CuAu-I ordered InGaAs2 (space group P-4m2), Te on As's site next to a vacancy of As, In and Ga in alternate (001) planes (the real alloy is mostly random), charge +2; DFT (r2SCAN) (remark: such values missed their lab check, which had only other elements; one k-point can split like atoms by about 0.3 eV); initial-state In 3d binding-energy shift from the perfect crystal (one atom 1.3 Å from the defect's centre) 0.95 eV; initial-state In 3d binding-energy shift from the perfect crystal (one atom 2.8 Å from the defect's centre) 0.78 eV; initial-state In 3d binding-energy shift from the perfect crystal (one atom 3.5 Å from the defect's centre) 0.56 eV; initial-state Ga 2p binding-energy shift from the perfect crystal (one atom 3.5 Å from the defect's centre) 0.44 eV; initial-state Ga 2p binding-energy shift from the perfect crystal (one atom 3.7 Å from the defect's centre) 0.84 eV; initial-state Ga 2p binding-energy shift from the perfect crystal (one atom 4.7 Å from the defect's centre) 0.52 eV